Computed values

crystal & symmetry & case & method & remark & result \\
\hline
orthorhombic K$_2$LiSb & Cmcm & - & optPBE-vdW & - & bulk modulus B$_0$ 15 GPa \\
tetragonal AuGaTeSe & P4mm & - & DFT (PBEsol) & - & ρ$_{calc}$ 9.035 g/cm³; average nearest-neighbour interatomic distance 2.684 angstrom; a 3.957 angstrom; lattice parameter c 11.11 angstrom; avg. NN distance at the Ga site (6 neighbors) 2.781 angstrom \\
MoMn2Al5 & I4/mmm & -1.5% uniaxial strain along [100] & PBEsol+DMFT & - & calculated band-gap energy 0.0 eV \\
tetragonal Co$_3$AgRu$_3$ & I4mm & - & DFT (PBEsol) & doubtful & net spin moment 0.6 μ_B/atom \\